r2SCAN predicts that an In atom (bonded to 5 O at 2.07 to 2.20 Å) in underdense amorphous InGaZnO4 of density 5.53 g/cm³ (sample 5, generated by quenching, no defect introduced) (remark: such values missed their lab check, which had only other elements; a learned potential made the glass) has a C_Q (e²qQ/h) of ¹¹⁵In of 166 MHz and a quadrupole asymmetry parameter η of 0.59.